Relaxed structures from a DFT study of the etch step *Al + *NH2 + HCl(g) → *Al-Cl + NH3(g) (HCl turning NH2 into NH3; once the site has reacted with 1 HCl) on AlN(10-10), with one NH2 on each top Al and one H on each top N

They can include metastable forms, forms that only their symmetry keeps from distorting, and reference structures, such as a clean host or a free molecule. Many lattices were held, and may come from another functional. Learned potentials proposed many of the starting structures, and made any amorphous part.

A slab (48 Al, 2 Cl, 35 H and 59 N atoms), relaxed in r2SCAN+rVV10 with the first 72 atoms held:
144
Lattice="10.556 0 0 -4.6852 8.7729 0 0 0 30" pbc="T T F"
H 1.182 0.505 6
H 3.919 1.971 6
H 6.657 3.428 6
H -1.161 4.895 6
H 1.577 6.352 6
H 4.315 7.818 6
H 2.739 0.37 6.476
H 5.476 1.83 6.475
H 8.215 3.294 6.476
H 0.396 4.754 6.475
H 3.135 6.218 6.476
H 5.872 7.679 6.476
N 1.778 0.233 6.77
N 4.515 1.695 6.77
N 7.253 3.156 6.771
N -0.566 4.62 6.77
N 2.173 6.081 6.771
N 4.91 7.544 6.77
H 8.093 1.277 7.665
H 0.274 2.738 7.665
H 3.012 4.201 7.665
H 5.75 5.662 7.665
H -2.068 7.125 7.665
H 0.67 8.586 7.665
Al 1.391 0.721 8.49
Al 4.128 2.183 8.49
Al 6.866 3.645 8.49
Al -0.952 5.107 8.49
Al 1.786 6.569 8.49
Al 4.524 8.031 8.49
N 8.298 0.921 8.607
N 0.48 2.384 8.607
N 3.218 3.846 8.607
N 5.956 5.308 8.607
N -1.863 6.77 8.607
N 0.875 8.232 8.607
N 3.023 0.95 9.423
N 5.761 2.412 9.423
N -2.057 3.875 9.423
N 0.681 5.337 9.423
N 3.418 6.799 9.423
N -4.4 8.261 9.423
Al 6.633 0.752 9.457
Al 9.371 2.214 9.457
Al 1.553 3.676 9.457
Al 4.29 5.138 9.457
Al 7.028 6.6 9.457
Al -0.79 8.062 9.457
Al 0.003 0.001 11.213
N 6.924 0.212 11.232
Al 2.741 1.463 11.213
N -0.894 1.674 11.232
Al 5.479 2.925 11.213
N 1.843 3.136 11.232
Al -2.339 4.387 11.213
N 4.581 4.598 11.232
Al 0.398 5.849 11.213
N -3.237 6.06 11.232
Al 3.136 7.311 11.213
N -0.499 7.522 11.232
Al 5.278 0.001 12.131
N 1.648 0.213 12.116
Al 8.016 1.463 12.131
N 4.386 1.676 12.116
Al 0.198 2.925 12.131
N 7.124 3.138 12.116
Al 2.936 4.387 12.131
N -0.694 4.6 12.116
Al 5.673 5.849 12.131
N 2.043 6.062 12.116
Al -2.145 7.311 12.131
N 4.781 7.524 12.116
Al 1.365 0.741 13.905
N 8.306 0.951 13.926
Al 4.118 2.202 13.889
N 0.475 2.404 13.927
Al 6.834 3.665 13.892
N 3.209 3.859 13.925
Al -0.973 5.118 13.896
N 5.94 5.34 13.926
Al 1.774 6.581 13.897
N -1.877 6.792 13.921
Al 4.498 8.045 13.897
N 0.87 8.253 13.916
Al 6.649 0.74 14.819
N 3.02 0.933 14.791
Al -1.164 2.209 14.849
N 5.753 2.416 14.788
Al 1.57 3.643 14.848
N 8.487 3.864 14.769
N 0.684 5.312 14.767
Al 7.035 6.583 14.832
N 3.42 6.796 14.781
Al -0.771 8.027 14.819
N -4.409 8.276 14.838
Al 4.289 5.108 14.862
Al 2.857 1.616 16.494
Al 8.162 4.356 16.521
Al 0.464 5.834 16.529
Al 10.381 0.07 16.551
N 6.935 0.214 16.586
Al 5.446 2.971 16.568
N 1.832 3.109 16.644
N 4.541 4.6 16.648
N 7.299 6.027 16.603
Al 3.118 7.33 16.551
N -0.468 7.47 16.583
N -0.901 1.749 16.689
N 4.458 1.597 17.368
N 7.101 3.137 17.401
N -0.762 4.651 17.369
N 2.097 6.052 17.384
N 4.768 7.527 17.419
Al 5.646 5.83 17.543
Al 0.63 8.705 17.529
Al 7.97 1.464 17.588
Al -1.908 6.851 17.565
Cl 1.741 0.142 17.835
Al 0.269 3.038 17.793
Al 2.84 4.339 17.853
H 4.216 2.022 18.297
H -0.845 4.955 18.346
H 1.8 6.528 18.26
H 6.952 3.501 18.35
H 4.566 7.826 18.382
N 1.269 4.171 19.082
N 3.852 3.57 19.219
N 0.813 8.011 19.19
N 7.749 1.016 19.339
H 4.855 3.627 19.341
N 5.98 5.537 19.321
N -1.736 6.503 19.345
H 0.857 5.049 19.384
H 0.138 7.401 19.628
H 6.833 1.248 19.712
Cl 0.042 1.707 19.668
H -2.241 5.709 19.727
H 6.516 6.272 19.768
H 1.574 8.243 19.81
H 1.42 3.648 19.934
H 5.157 5.389 19.894
H 8.432 1.306 20.023
H -1.798 7.248 20.029
H 3.447 3.463 20.14
